We ran r2SCAN+rVV10 shifted to the HSE06 gap on C3S2Cl4 [P21/c] and found that its calculated absorption onset energy minus bandgap is 0.04 eV, its direct optical absorption onset E_onset at 10 μm⁻¹ is 3.22 eV, its α_direct at λ = 589 nm is 0.00 per μm and its limiting efficiency of a 0.5-micrometre-thick solar cell based on the direct absorption spectrum is 7.4 %.
We ran r2SCAN+rVV10 shifted to the HSE06 gap on K2ThGeTe4 [P2/m] and found that its calculated absorption onset energy minus bandgap is 0.47 eV, its direct optical absorption onset E_onset at 10 μm⁻¹ is 2.55 eV, its α_direct at λ = 589 nm is 0.31 per μm and its limiting efficiency of a 0.5-micrometre-thick solar cell based on the direct absorption spectrum is 14.5 %.
When Sr2ZnTe2F2 [P-4m2] is calculated with r2SCAN shifted to the HSE06 gap, the calculated absorption onset energy minus bandgap is 0.17 eV, the direct optical absorption onset E_onset at 10 μm⁻¹ is 3.95 eV, the α_direct at λ = 589 nm is 0.00 per μm and the limiting efficiency of a 0.5-micrometre-thick solar cell based on the direct absorption spectrum is 6.5 %.
We ran r2SCAN shifted to the HSE06 gap on the strontium hafnium nitride Sr7HfN6 [Pbcn] and found that its calculated absorption onset energy minus bandgap is 0.37 eV, its direct optical absorption onset E_onset at 10 μm⁻¹ is 3.13 eV, its α_direct at λ = 589 nm is 0.22 per μm and its limiting efficiency of a 0.5-micrometre-thick solar cell based on the direct absorption spectrum is 13.6 %.
We ran r2SCAN shifted to the HSE06 gap on HgCrIO6 [P312] and found that its calculated absorption onset energy minus bandgap is 0.52 eV, its direct optical absorption onset E_onset at 10 μm⁻¹ is 3.79 eV, its α_direct at λ = 589 nm is 0.35 per μm and its limiting efficiency of a 0.5-micrometre-thick solar cell based on the direct absorption spectrum is 13.0 %.
When the barium copper indium phosphide BaCuInP2 [C2/m] is calculated with r2SCAN shifted to the HSE06 gap, the calculated absorption onset energy minus bandgap is 0.26 eV, the direct optical absorption onset E_onset at 10 μm⁻¹ is 1.99 eV, the α_direct at λ = 589 nm is 16 per μm and the limiting efficiency of a 0.5-micrometre-thick solar cell based on the direct absorption spectrum is 22.1 %.
When the sodium praseodymium osmium oxide NaPr2OsO6 [P21/c] is calculated with r2SCAN shifted to the HSE06 gap (remark: 4f levels left out), the calculated absorption onset energy minus bandgap is 0.02 eV, the direct optical absorption onset E_onset at 10 μm⁻¹ is 3.00 eV, the α_direct at λ = 589 nm is 0.00 per μm and the limiting efficiency of a 0.5-micrometre-thick solar cell based on the direct absorption spectrum is 6.6 %.
When K2Ca2SbP [P4mm] is calculated with r2SCAN+rVV10 shifted to the HSE06 gap, the calculated absorption onset energy minus bandgap is 0.11 eV, the direct optical absorption onset E_onset at 10 μm⁻¹ is 2.73 eV, the α_direct at λ = 589 nm is 0.00 per μm and the limiting efficiency of a 0.5-micrometre-thick solar cell based on the direct absorption spectrum is 15.7 %.